## amorphous SiO2 with 4.1 OH/nm², tris(cyclopentadienyl)lanthanum adsorbed on a full inhibitor layer of (dimethylamino)trimethylsilane (bound by SiMe3(NMe2) + H* → SiC3H9* + C2H7N; 2.8 per nm²), less one molecule per cell,, surface cell area 1.45 nm²
transition-state theory on optB88-vdW//r2SCAN+rVV10 results
remark: not checked against measurements; one patch of a glass that a learned potential made; the slab has a lower form; with estimated vibrations
activation energy for molecular desorption from the Arrhenius equation at 250 °C: 1.17 eV
log10 of the rate coefficient for molecular desorption in s⁻¹ at 150 °C: 3.6
log10 of the rate coefficient for molecular desorption in s⁻¹ at 250 °C: 6.3
log10 of the rate coefficient for molecular desorption in s⁻¹ at 350 °C: 8.1

## bare W(110), reaction MoO2(acac)2 → C10H13MoO6* + H* (by C-H scission; MoO2(acac)2 = bis(acetylacetonato)dioxomolybdenum) at a full inhibitor layer of bis(dimethylamino)dimethylsilane (bound by SiMe2(NMe2)2 → SiC4H12N* + C2H6N*; 1.3 per nm²), less one molecule per cell,, 1.48 nm² cell
r2SCAN+rVV10 results
remark: not checked against measurements
TS energy relative to separated reactants: -5.64 eV
E_TS − E_IS, with the adsorbed state as initial state (IS): 0.48 eV
ΔE_TS = E_TS(with inhibitor) − E_TS(without inhibitor), best site on each surface: 0.67 eV
adsorbed-product state energy with respect to the isolated reactants: -6.53 eV

## amorphous HfO2 with 6.7 OH per nm², H2O adsorbed on a full inhibitor layer of 1-octanethiol (bound by OctSH + OH* → C8H17S* + H2O; 4.2 per nm²), 1.19 nm² cell
rev-vdW-DF2//r2SCAN+rVV10 results
remark: r2SCAN+rVV10 missed its lab check on layers' densities and losses; one patch of a glass that a learned potential made
E_ads of the molecule (negative = bound): -0.97 eV

## bare Ru(0001), reaction Ru(tmm)(CO)3 → Ru(tmm)(CO)2* + CO* (Ru(tmm)(CO)3 = tricarbonyl(trimethylenemethane)ruthenium) at a full inhibitor layer of (dimethylamino)dimethyl(octyl)silane (bound by SiMe2(nOct)(NMe2) → SiC12H28N* + ½ H2; 1.9 per nm²), less one molecule per cell,, 1.57 nm² cell
optB88-vdW//r2SCAN+rVV10 results
remark: not checked against measurements; from a constrained structure, not a true saddle; the reference layer relaxed to a lower form; the top may be a constrained point on the way into the layer
TS energy relative to separated reactants: -0.02 eV
ΔE_TS = E_TS(with inhibitor) − E_TS(without inhibitor), best site on each surface: 3.13 eV

## bare TiN(100) surface, reaction Ru(EtCp)(NC4H4) → C11H12NRu* + H* (by C-H scission, on the surface's metal atoms; Ru(EtCp)(NC4H4) = (ethylcyclopentadienyl)(pyrrolyl)ruthenium) at a full inhibitor layer of acetylacetone (enol) (bound by Hacac → C5H7O2* + ½ H2; 3.4 per nm²), lateral cell area 1.78 nm², under 10 Pa of gas
transition-state theory on optB88-vdW//r2SCAN+rVV10 results
remark: not checked against measurements; from a constrained structure, not a true saddle; its electronic state is in doubt; the final products' energy is unknown; with estimated vibrations
log10 of the site-normalized net reaction rate in s⁻¹ at 150 °C, with competing channels neglected: -51.3
log10 of the site-normalized net reaction rate in s⁻¹ at 250 °C, with competing channels neglected: -41.7
log10 of the site-normalized net reaction rate in s⁻¹ at 350 °C, with competing channels neglected: -35.1

## amorphous Al2O3 with 7.2 OH/nm², reaction [C8H11O2Si]* + Mo(CO)6 → [C8H11O2Si]Mo(CO)5* + CO at a full inhibitor layer of trimethoxy(phenyl)silane (bound by SiPh(OMe)3 + H* → SiC8H11O2* + CH4O; 1.8 per nm²), lateral cell area 1.11 nm², under 10 Pa of gas
transition-state theory on ωB97M-V//r2SCAN+rVV10 results
remark: not checked against measurements; one patch of a glass that a learned potential made; the slab has a lower form; with estimated vibrations
log10 of the site-normalized net reaction rate in s⁻¹ at 150 °C, with competing channels neglected: -7.0
log10 of the site-normalized net reaction rate in s⁻¹ at 250 °C, with competing channels neglected: -5.6
log10 of the site-normalized net reaction rate in s⁻¹ at 350 °C, with competing channels neglected: -4.6

## Ge(100)-(2×1), with one H on each dimer atom, reaction Ge-H* + HfCl4 → Ge-Cl* + HfHCl3, 1.28 nm² cell, gas at 10 Pa
transition-state theory on HSE06-D3(BJ)//r2SCAN+rVV10 results
remark: not checked against measurements
activation energy from the local Arrhenius slope for gaseous product desorption at 250 °C: 0.84 eV
log10 of the desorption rate constant of the gaseous product in s⁻¹ at 250 °C: 9.4

## Cu(111) (clean surface), bis(ethylcyclopentadienyl)ruthenium adsorbed on a full inhibitor layer of 1,3-diisopropylimidazol-2-ylidene (bound by IiPr → IiPr*; 1.3 per nm²), less one molecule per cell,, surface cell area 1.48 nm²
transition-state theory on rev-vdW-DF2//r2SCAN+rVV10 results
remark: not checked against measurements; with estimated vibrations
activation energy for molecular desorption from the Arrhenius equation at 250 °C: 0.92 eV
log10 of the rate coefficient for molecular desorption in s⁻¹ at 150 °C: 7.3
log10 of the rate coefficient for molecular desorption in s⁻¹ at 250 °C: 9.4
log10 of the rate coefficient for molecular desorption in s⁻¹ at 350 °C: 10.8

## Si(100)-(2×1), with one H on each dimer atom, carrying the product of Si-H* + MoCp2H2 → Si-MoH2(C5H5)* + CpH, reaction MoH2(C5H5)* + H2 → MoH3* + CpH, lateral cell area 1.18 nm², under 10 Pa of gas
transition-state theory on ωB97M-V//r2SCAN+rVV10 results
remark: not checked against measurements; a barrierless path may exist; a higher saddle may lie on the way; the precursor's own reaction is doubtful; the product can fall back, so it assumes a further step that takes 1 s; the saddle covers only part of the step
log10 of the site-normalized net reaction rate in s⁻¹ at 150 °C, with competing channels neglected: -17.7
log10 of the site-normalized net reaction rate in s⁻¹ at 250 °C, with competing channels neglected: -14.0
log10 of the site-normalized net reaction rate in s⁻¹ at 350 °C, with competing channels neglected: -13.0
log10 of the site-normalized net reaction rate in s⁻¹ at 450 °C, with competing channels neglected: -12.7

## hydroxylated hexagonal La2O3(0001), with 10.0 OH per nm², reaction O-H* + HfCl4 → O-HfCl3* + HCl, 1.20 nm² cell, gas at 10 Pa
transition-state theory on ωB97M-V//r2SCAN+rVV10 results
remark: r2SCAN+rVV10 missed its lab check on sticking probabilities; a higher saddle may lie on the way; includes a rearrangement of the surface; other bonds change too; the saddle may be that of another motion; the slab has a lower form; the surface has many forms, and lower ones may exist
log10 of the site-normalized net reaction rate in s⁻¹ at 250 °C, with competing channels neglected: 0.9
log10 of the site-normalized net reaction rate in s⁻¹ at 350 °C, with competing channels neglected: 3.2
log10 of the site-normalized net reaction rate in s⁻¹ at 450 °C, with competing channels neglected: 4.0

## bare Co(0001), Co(CO)3(NO) adsorbed, 0.84 nm² cell
r2SCAN+rVV10 results
E_ads of the molecule (negative = bound): -2.68 eV

## unpassivated (111)-oriented CoSi2 with a terminal Si-Co-Si trilayer, reaction Hf(NMe2)4 → C8H23HfN4* + H* (by C-H scission; Hf(NMe2)4 = tetrakis(dimethylamido)hafnium) at a full inhibitor layer of (dimethylamino)trimethylsilane (bound by SiMe3(NMe2) → SiC5H14N* + H*; 2.7 per nm²), less one molecule per cell,, surface cell area 1.10 nm²
optB88-vdW//r2SCAN+rVV10 results
remark: not checked against measurements
TS energy relative to separated reactants: 0.24 eV
E_TS − E_IS, with the adsorbed state as initial state (IS): 1.76 eV
ΔE_TS = E_TS(with inhibitor) − E_TS(without inhibitor), best site on each surface: 2.02 eV
adsorbed-product state energy with respect to the isolated reactants: -0.52 eV

## Mo(110) (clean surface), reaction C3H9Si* + H2 → C3H10Si + H* at a full inhibitor layer of (diethylamino)trimethylsilane (bound by SiMe3(NEt2) → C4H10N* + SiC3H9*; 1.3 per nm²), lateral cell area 1.54 nm², under 10 Pa of gas
transition-state theory on rev-vdW-DF2//r2SCAN+rVV10 results
remark: r2SCAN+rVV10 missed its lab check on layers' densities and losses; a barrierless path may exist; a lower path may exist; the saddle may be that of another motion
activation energy for reaction out of the adsorbed state from the Arrhenius equation at 250 °C: 0.71 eV
log10[k(250 °C)/s⁻¹] for the adsorbed precursor state reacting: 6.3
log10 of the reaction probability at 250 °C: -8.3

## hydroxyl-covered wurtzite ZnO(0001) (bridging OH coverage 5.6 nm⁻²), reaction Hf(NMe2)4 → Hf(NMe2)3* + NMe2* (Hf(NMe2)4 = tetrakis(dimethylamido)hafnium) at a full inhibitor layer of aniline (bound by aniline + OH* → C6H6N* + H2O; 4.9 per nm²), less one molecule per cell,, surface cell area 1.44 nm²
optB88-vdW//r2SCAN+rVV10 results
remark: not checked against measurements; from a constrained structure, not a true saddle; the polar slab has an unscreened field
TS energy relative to separated reactants: 3.17 eV
E_TS − E_IS, with the adsorbed state as initial state (IS): 4.09 eV
ΔE_TS = E_TS(with inhibitor) − E_TS(without inhibitor), best site on each surface: 6.06 eV

## Rh(111) (clean surface), reaction MoCl5 → MoCl4* + Cl* at a full inhibitor layer of butanethiol (bound by BuSH → C4H9S* + ½ H2; 7.0 per nm²), less one molecule per cell,, lateral cell area 0.99 nm², under 10 Pa of gas
transition-state theory on optB88-vdW//r2SCAN+rVV10 results
remark: not checked against measurements; an inhibitor lifts off the surface, over an unknown barrier; each molecule is taken to wait as the bound ion; from a constrained structure, not a true saddle; includes a rearrangement of the surface; its electronic state is in doubt; r2SCAN+rVV10's magnetism here may be an artefact; the inhibitors move aside, over an unknown barrier; the reference layer relaxed to a lower form; the top may be a constrained point on the way into the layer; with estimated vibrations
log10 of the reverse rate constant in s⁻¹ at 400 °C: -13.8
log10 of the reaction probability at 400 °C: -24.1

## AlN(0001), with NH2 on three in four of the top Al atoms and NH3 on the rest, carrying the product of RuCpEt(CO)2 → Ru(C5H5)Et(CO)* + CO, reaction Ru(C5H5)Et(CO)* + H2 → Ru(C5H5)Et(CO)(H2) (which leaves the surface, with the co-reactant's H-H bond parted), lateral cell area 1.00 nm², under 10 Pa of gas
transition-state theory on rev-vdW-DF2//r2SCAN+rVV10 results
remark: not checked against measurements; the polar slab has an unscreened field; the precursor's own reaction is doubtful
log10[k(250 °C)/s⁻¹] for the adsorbed precursor state reacting: 6.2

## amorphous MoO3, OH coverage 4.1 nm⁻² (native MoOx model), reaction Ru(tmm)(CO)3 → Ru(tmm)(CO)2* + CO (Ru(tmm)(CO)3 = tricarbonyl(trimethylenemethane)ruthenium) at a full inhibitor layer of butylphosphonic acid (bound by BuPO3H2 + OH* → PC4H10O3* + H2O; 3.4 per nm²), surface cell area 1.46 nm²
r2SCAN+rVV10 results
remark: not checked against measurements; a structure isn't fully relaxed; one patch of a glass that a learned potential made
reaction energy from the separated reactants to the separated products: 1.37 eV

## amorphous Si3N4 with 4.3×10¹⁴ cm⁻² NH2 and 4.3×10¹⁴ cm⁻² NH, reaction [C9H21NO3Si]H* + HfCl4 → [C9H21NO3Si]HfCl3* + HCl at a full inhibitor layer of (3-aminopropyl)triethoxysilane (bound by APTES → SiC9H22NO3* + H*; 1.7 per nm²), lateral cell area 1.16 nm², under 10 Pa of gas
transition-state theory on ωB97M-V//r2SCAN+rVV10 results
remark: not checked against measurements; from a constrained structure, not a true saddle; its edge-sharing tetrahedra may be unusually reactive; one patch of a glass that a learned potential made; the products lie above the transition state; the reference layer relaxed to a lower form; the slab has a lower form; with estimated vibrations
log10 of the site-normalized net reaction rate in s⁻¹ at 150 °C, with competing channels neglected: -9.1
log10 of the site-normalized net reaction rate in s⁻¹ at 250 °C, with competing channels neglected: -4.8
log10 of the site-normalized net reaction rate in s⁻¹ at 350 °C, with competing channels neglected: -1.9